Computed values

- AuTi$_{6}$As$_{2}$ (space group P31m), neutral point defect V$_{\mathrm{Ti}}$ (6-fold site), 27-atom cell, chemical potentials of the pure elements: PBEsol formation energy 1.50 eV